Computed values

Formula, Case, Theory, Remark, Result
"amorphous multicomponent oxide with In, Ga and Zn cations in a mole ratio of 5:1:3", "O atom (bonded to 3 In and 1 Zn; 2.62 Å from the defect) at an O vacancy (charge 0; the missing O was bonded to 2 In, 1 Ga and 1 Zn; nearest metals Ga at 1.7 Å, Zn at 1.7 Å, In at 2.5 Å, In at 3.0 Å and Ga at 3.5 Å)", r2SCAN, "such values missed their lab check; a learned potential made the glass; the sign means little, as η is near 1", ¹⁷O quadrupole coupling C_Q (eQV_zz/h) -2.10 MHz; asymmetry parameter η of the electric field gradient tensor 0.94
InGaZnO4 quenched into the amorphous state at 270 K ps⁻¹, "O atom (bonded to 2 In, 1 Ga and 1 Zn; 2.51 Å from the defect) at interstitial H (charge -1; as a hydroxyl; nearest metals Ga at 2.4 Å, In at 2.6 Å, In at 2.6 Å, Zn at 3.0 Å and Ga at 3.2 Å)", r2SCAN, "such values missed their lab check; a learned potential made the glass; it may ionize in a larger cell; metals trap two of the electrons, and in HSE06 such forms are almost never as stable as charge +1; includes a lasting rearrangement of the glass; the sign means little, as η is near 1", ¹⁷O quadrupole coupling C_Q (eQV_zz/h) 3.04 MHz; asymmetry parameter η of the electric field gradient tensor 0.91
amorphous indium-zinc oxide (1:5 In:Zn), "O atom (bonded to 1 In and 3 Zn; 2.74 Å from the defect) at interstitial H (charge -1; as a hydroxyl; nearest metals Zn at 2.4 Å, Zn at 2.5 Å, In at 2.6 Å, Zn at 2.7 Å and In at 2.9 Å)", LAK on r2SCAN geometries, "such values missed their lab check; a learned potential made the glass; it may ionize in a larger cell; metals trap two of the electrons, and in HSE06 such forms are almost never as stable as charge +1", ¹⁷O quadrupole coupling C_Q (eQV_zz/h) 2.24 MHz
amorphous In-Zn oxide (In:Zn = 1:3), "O atom (bonded to 3 In and 1 Zn; 2.93 Å from the defect) at an O vacancy holding one H (charge +1; as H on metal; the missing O was bonded to 2 In and 2 Zn; nearest metals In at 2.1 Å, Zn at 2.2 Å, In at 2.5 Å, Zn at 2.7 Å and Zn at 2.7 Å)", r2SCAN, such values missed their lab check; a learned potential made the glass, ¹⁷O quadrupole coupling C_Q (eQV_zz/h) 3.84 MHz; asymmetry parameter η of the electric field gradient tensor 0.57
"amorphous multicomponent oxide with In, Ga and Zn cations in a mole ratio of 2:3:1", "O atom (bonded to 2 In, 1 Ga and 1 Zn; 3.61 Å from the defect) at an O vacancy holding two H (charge +2; as one H on metal and a hydroxyl; the missing O was bonded to 1 In and 2 Ga; nearest metals Ga at 2.0 Å, In at 2.0 Å, Ga at 2.5 Å, Zn at 3.5 Å and Ga at 3.5 Å)", LAK on r2SCAN geometries, such values missed their lab check; a learned potential made the glass, ¹⁷O quadrupole coupling C_Q (eQV_zz/h) 3.48 MHz
"amorphous multicomponent oxide with In, Ga and Zn cations in a mole ratio of 4:1:1", "O atom (bonded to 3 In and 1 Zn; 3.21 Å from the defect) at interstitial H (charge -1; as a hydroxyl; nearest metals Ga at 2.5 Å, In at 2.6 Å, In at 2.7 Å, Ga at 2.8 Å and In at 3.1 Å)", r2SCAN, "such values missed their lab check; a learned potential made the glass; metals trap two of the electrons, and in HSE06 such forms are almost never as stable as charge +1; includes a lasting rearrangement of the glass", ¹⁷O quadrupole coupling C_Q (eQV_zz/h) 1.90 MHz; asymmetry parameter η of the electric field gradient tensor 0.67
"amorphous multicomponent oxide with In, Ga and Zn cations in a mole ratio of 4:2:3", "O atom (bonded to 2 In and 2 Zn at 1.90 to 2.48 Å), undefected host, quenched structure no. 6", r2SCAN with semicore states, such values missed their lab check; a learned potential made the glass, ¹⁷O quadrupole coupling C_Q (eQV_zz/h) 2.28 MHz
amorphous In2O3 (a-In2O3), "O atom (bonded to 4 In at 2.08 to 2.52 Å), undefected host, quenched structure no. 2", LAK on r2SCAN geometries, such values missed their lab check; a learned potential made the glass, ¹⁷O quadrupole coupling C_Q (eQV_zz/h) -3.31 MHz
"amorphous multicomponent oxide with In, Ga and Zn cations in a mole ratio of 2:1:1", "O atom (bonded to 3 In and 1 Ga; 3.67 Å from the defect) at interstitial H (charge -1; as H on metal; nearest metals In at 1.8 Å, In at 1.9 Å, Ga at 2.8 Å, In at 3.4 Å and Ga at 3.5 Å)", r2SCAN, such values missed their lab check; a learned potential made the glass; usually not the lowest form at this charge, ¹⁷O quadrupole coupling C_Q (eQV_zz/h) -3.55 MHz; asymmetry parameter η of the electric field gradient tensor 0.02
"amorphous multicomponent oxide with In, Ga and Zn cations in a mole ratio of 1:1:2", "O atom (bonded to 1 In, 1 Ga and 2 Zn; 2.84 Å from the defect) at an O vacancy (charge +2; the missing O was bonded to 1 In, 1 Ga and 2 Zn; nearest metals Zn at 2.4 Å, In at 2.5 Å, Zn at 2.7 Å, Zn at 2.9 Å and Ga at 3.0 Å)", LAK on r2SCAN geometries, "such values missed their lab check; a learned potential made the glass; includes a lasting rearrangement of the glass; the sign means little, as η is near 1", ¹⁷O quadrupole coupling C_Q (eQV_zz/h) 3.24 MHz
"amorphous multicomponent oxide with In, Ga and Zn cations in a mole ratio of 1:3:2", "O atom (bonded to 2 Ga and 1 Zn; 2.61 Å from the defect) at an O vacancy (charge 0; the missing O was bonded to 2 In and 1 Ga; nearest metals Ga at 1.6 Å, In at 1.7 Å, In at 2.2 Å, Zn at 2.7 Å and Ga at 2.7 Å)", r2SCAN, such values missed their lab check; a learned potential made the glass, ¹⁷O quadrupole coupling C_Q (eQV_zz/h) 4.39 MHz; asymmetry parameter η of the electric field gradient tensor 0.45
"amorphous multicomponent oxide with In, Ga and Zn cations in a mole ratio of 5:1:6", "O atom (bonded to 1 In and 3 Zn; 3.64 Å from the defect) at interstitial H (charge +1; as a hydroxyl; nearest metals Zn at 2.6 Å, Zn at 2.6 Å, In at 2.6 Å, Zn at 2.8 Å and Zn at 2.8 Å)", LAK on r2SCAN geometries, such values missed their lab check; a learned potential made the glass; includes a lasting rearrangement of the glass, ¹⁷O quadrupole coupling C_Q (eQV_zz/h) -2.39 MHz